First-principles data

- gaseous MoCl(OEt), name: chloro(ethoxo)molybdenum: binary-encounter-Bethe (BEB) theory on Hartree-Fock orbitals with an ωB97M-V threshold (remark: not checked against measurements; Hartree-Fock's electronic state may differ from DFT's) total electron-impact ionization cross section at 8 eV 0.0222 Å², total electron-impact ionization cross section at 10 eV 0.243 Å², total electron-impact ionization cross section at 12 eV 0.633 Å², total electron-impact ionization cross section at 15 eV 2.21 Å², total electron-impact ionization cross section at 20 eV 5.42 Å², total electron-impact ionization cross section at 30 eV 9.95 Å²
- gaseous NOI, name: iodooxonitrogen: binary-encounter-Bethe (BEB) theory on Hartree-Fock orbitals with an ωB97M-V threshold (remark: not checked against measurements) electron-impact ionization rate coefficient (Maxwellian electrons, kT = 2 eV) 4.3e-16 m³/s, electron-impact ionization rate coefficient (Maxwellian electrons, kT = 3 eV) 3e-15 m³/s, electron-impact ionization rate coefficient (Maxwellian electrons, kT = 5 eV) 1.6e-14 m³/s, electron-impact ionization rate coefficient (Maxwellian electrons, kT = 10 eV) 6.8e-14 m³/s
- monoclinic HfO2 [P21/c], F on O's site next to F on O's site, charge -1, spin 1/2, on the O site with 3 Hf at a mean 2.08 Å and the O site with 3 Hf at a mean 2.08 Å, about C1 symmetry: DD-PBE0 on HSE06 geometries net spin on all the F atoms 0.03 electrons, net spin on all the Hf atoms 0.66 electrons, net spin on all the O atoms 0.32 electrons
- wurtzite AlN with Lu on 41.7% of the cation sites, stress-free, one quasi-random Al28Lu20N48 cell: PBEsol static permittivity perpendicular to c (at fixed strain) 10.12, static permittivity along c (at fixed strain) 13.30
- the gas-phase reaction PH2(tBu) + HF → PH2F + isobutane: transition-state theory on ωB97M(2)//PBE0-D3(BJ) (remark: not checked against measurements; the barrier from the reactants' complex may be much higher) log10 of the rate per molecule in s⁻¹ under 100 Pa of the co-reactant (200 °C) -26.4, log10 of the rate per molecule in s⁻¹ under 100 Pa of the co-reactant (300 °C) -21.2, log10 of the rate per molecule in s⁻¹ under 100 Pa of the co-reactant (400 °C) -17.6
- fragmentation of gas-phase PO2(OH)⁺ to OH⁺ and neutral PO2: ωB97M-V//ωB97X-D3(BJ) (remark: not checked against measurements) dissociation energy at 0 K 5.57 eV
- Si (silicon) [#227], positive (interstitial-type) Frank partial with an Fe interstitial, Burgers vector 1/3⟨111⟩, line along ⟨110⟩, fault plane (111), core structure: 5/7 ring, with every atom fourfold, one defect per 15.4 Å of line: r2SCAN (remark: an electronic state is unsure) distance from Fe to its nearest atom (in the bulk, charge +1) 2.41 Å, Löwdin charge of Fe (in the bulk, charge +1) 0.77 e, Hirshfeld moment of Fe (in the bulk, charge +1) 2.46 μB
- lone cobalt adatom on monolayer WSe2, unreacted with the surface: r²SCAN+rVV10 (remark: this method missed its lab check) binding energy against the free atom (positive if bound) 1.71 eV
- CsCl-type InLa: r2SCAN (remark: the lattice has imaginary phonons at 295 K in one or more functionals) lattice constant a 3.958 Å [experimental value: a = 3.985 Å (CsCl type, 298 K)]
- adsorbate-free CoSi2(111) cut to expose an intact Si-Co-Si sandwich layer, Co atom (in C4CoO4; bonded to 4 C, and to Si of the surface; Co-C 1.75 to 2.02 Å, Co-surface Si 2.28 Å) of reacted Co2(CO)8 (split into 2 × C4CoO4 (on Co and Si)), surface concentration Γ = 0.91 nm⁻²: r²SCAN+rVV10 (remark: other products may be lower) height above the adsorbate-free surface's top heavy atom 2.1 Å
- amorphous mixed oxide of indium, gallium and zinc in the atomic proportions 2:1:3, O atom (neighbours Zn at 1.91 Å (which has 4 O), Zn at 1.97 Å (4 O), Zn at 2.01 Å (4 O), Ga at 2.15 Å (5 O); 2.49 Å from the defect) at interstitial H (charge 0; as H on metal; nearest metals Zn at 1.7 Å, In at 2.0 Å, Zn at 2.8 Å, Zn at 2.9 Å and Zn at 3.0 Å): r2SCAN (remark: a learned potential made the glass; the structure isn't a minimum in HSE06; this form is never the stable one in HSE06) isotropic ¹⁷O hyperfine coupling -18.0 MHz, principal ¹⁷O hyperfine value (smallest in size) -1.6 MHz, principal ¹⁷O hyperfine value (middle in size) -1.8 MHz, principal ¹⁷O hyperfine value (largest in size) -50.5 MHz
- 4H-SiC [P63mc], Er on Si's site, 4H polytype, quasi-cubic (k) Si site, charge -1, no free-carrier scattering, 1e20 defects/cm³, 300 K, relaxation-time approximation: HSE06 (partly with r²SCAN force constants) + T-matrix and Boltzmann transport (remark: the same calculation in r2SCAN missed its lab check on dopants that give free carriers; the defect's scattering is probably a little low; from a small supercell, whose images affect the defect strongly) phonon frequency (below which 50% of the heat is carried) 5.9 THz, phonon mean free path (below which 50% of the heat is carried) 86 nm
- barium-doped HfO2, monoclinic P21/c polymorph, 6.25% cation-site substitution, 3.12% of O sites vacant as compensation, in-plane lattice fixed to the polar phase's (001) plane at 0% biaxial strain, most stable orientation of this phase, one Hf30Ba2O62 special quasirandom structure: r²SCAN+rVV10 (remark: not checked against measurements) mean static permittivity (at fixed strain) 18.5, static permittivity normal to the film (at fixed strain, with its long axis along the film's normal and its twofold axis in the film's plane) 15.7, mean optical permittivity 4.54, lowest principal static permittivity (at fixed strain) 15.3, middle principal static permittivity (at fixed strain) 19.9, highest principal static permittivity (at fixed strain) 20.3
- threefold-coordinated Si atom with one dangling bond and three Si neighbours, near the interface between Al2O3 and Si(001), 0.5 Å into the Si from interface 2, the lower (001) face of Si against Al2O3, total charge 0, reaction: Si• + H2O → Si-OH + H: HSE06 (remark: one path at one site in one model; the released atom ends up bonded, not free; an end point may not be fully relaxed; the path dips below its start; not checked against measurements) forward barrier 0.91 eV
- reaction Ru(cyclo[C(CH2CH2)CHCHCHCH])(dmpd)* → Ru(dmpd)* + cyclo[C(CH2CH2)CHCHCHCH]* on Ru(10-11), dmpd: 2,4-dimethylpentadienyl: r²SCAN+rVV10//rev-vdW-DF2 (remark: the same calculation in rev-vdW-DF2 missed its lab check) activation barrier from the adsorbed reactant 0.27 eV
- amorphous InGaZnO4 of low density (5.24 g/cm³), O atom (bonded to 1 In, 1 Ga and 1 Zn; 3.44 Å from the defect) at an O vacancy holding one H (charge +1; as H on metal; the missing O was bonded to 2 Ga and 2 Zn; nearest metals Ga at 1.8 Å, Ga at 1.9 Å, Zn at 2.6 Å, Zn at 3.3 Å and Zn at 3.6 Å): LAK on r²SCAN geometries (remark: such values missed their lab check; a learned potential made the glass) quadrupole coupling C_Q of ¹⁷O 3.85 MHz
- gas-phase reaction MoOF4 + SiH(OSiH3)3 → MoH(O)F3 + SiF(OSiH3)3, second reactant: a molecular model of a hydride; surface modeled: silica: r²SCAN-D4//ωB97X-D3(BJ) (ωB97X-V for some structures) (remark: not checked against measurements; part of the path wasn't followed, so the barrier may be higher) activation enthalpy at 298 K (from separated reactants, singlet path) 56.2 kJ/mol
- the reaction SiH3I* → SiH3* + I* on Si-terminated MnP-type RhSi(011) (axes b < a < c): optB88-vdW//rev-vdW-DF2 (remark: the same calculation in rev-vdW-DF2 missed its lab check; a pose with a barely broken bond is lower; no saddle was found on the path) energy of the proposed path's top above the adsorbed reactant 0.14 eV
- a-HfO2 on monolayer WS2, model's 2 Hf atoms bonded to five O in the amorphous HfO2 in a stack: PBEsol on HSE06+D3(BJ) geometries (remark: atoms' shifts narrowly missed their lab check; one small model of the interface; the frozen core made Hf's shifts 21% too large in test molecules) mean initial-state Hf 4f binding-energy shift (relative to the mean line inside the amorphous HfO2) -0.28 eV, lowest initial-state Hf 4f binding-energy shift (relative to the mean line inside the amorphous HfO2) -0.37 eV, highest initial-state Hf 4f binding-energy shift (relative to the mean line inside the amorphous HfO2) -0.18 eV
- the reaction SiF2I2* → SiF2I* + I* on Ru/Si-terminated CsCl-type RuSi(110): harmonic transition-state theory on rev-vdW-DF2 (remark: this method missed its lab check on barriers; it probably has a faster way to split) log10 of the backward rate constant in s⁻¹ (300 °C, per site at unit coverages) -4.7, log10 of the reaction probability per collision from the gas (300 °C) 0.0
- β-Si3N4 [P63/m], Hf on Si's site, charge -1, spin 1/2, about Cs symmetry, nucleus: Si with 4 N at 1.67 to 1.77 Å, 2.95 Å from the atom with the most spin: PBEsol on HSE06 geometries (remark: the isotropic part lacks core polarization) isotropic ²⁹Si hyperfine coupling a -22.4 MHz, axial ²⁹Si hyperfine coupling b (A∥ = a + 2b) -0.94 MHz
- amorphous mixed oxide of indium, gallium and zinc in the atomic proportions 5:1:6, Zn atom (bonded to 4 O; 3.81 Å from the defect) at an O vacancy (charge 0; the missing O was bonded to 2 In and 2 Zn; nearest metals Zn at 2.1 Å, In at 2.3 Å, Zn at 2.3 Å, In at 2.5 Å and Zn at 2.9 Å): LAK on r²SCAN geometries (remark: such values missed their lab check; a learned potential made the glass; it may ionize in a larger cell) quadrupole coupling C_Q of ⁶⁷Zn -11.3 MHz
- ferroelectric lithium niobate, hydrogen incorporated on the oxygen sublattice: HSE06 distance from the H atom to its nearest neighbour, O (charge +3) 0.98 Å, displacement of the H atom from the lattice site (charge +3) 2.94 Å, distance from the H atom to its nearest neighbour, Nb (charge +1) 2.02 Å, displacement of the H atom from the lattice site (charge +1) 0.08 Å, distance from the H atom to its nearest neighbour, Nb (charge 0) 1.98 Å, displacement of the H atom from the lattice site (charge 0) 0.08 Å
- oxygen vacancy near the a-SiO2/a-InGaZnO4 interface, 5.9 Å into the amorphous SiO2 from interface 2, total charge 0, reaction: Si-Si + H2 → Si-H + H-Si: r²SCAN+rVV10 (remark: one path at one site in one model; may include a change elsewhere in the stack; not checked against measurements) energy of the initial state relative to the neutral site alone and H2 in the gas -0.12 eV, energy of the transition state relative to the neutral site alone and H2 in the gas 2.37 eV, energy of the final state relative to the neutral site alone and H2 in the gas 0.33 eV